Calculated properties

rock salt NaCl (Fm-3m)
functional: r2SCAN+rVV10
share of the positive part of the expansion at 300 K that modes with a negative Grüneisen parameter cancel, by r2SCAN: 0.00 %